At the DFT (r2SCAN) level, the substitutional-interstitial W-O pair (W on the Ru site) in hexagonal Ru [P6$_3$/mmc] (separated by 3.14 Å, 2 host atoms adjacent to both, 4 Ru around O, 96-site supercell) shows a change in total relaxation volume on association of the two defects of -0.1 Å3, a max. displacement of a matrix atom of 0.37 Å, a Bader charge on W of 0.85 e, a shortest tungsten-ruthenium distance of 2.62 Å, a distance of the tungsten atom from its nominal lattice position of 0.03 Å and a Bader charge on O of -0.96 e.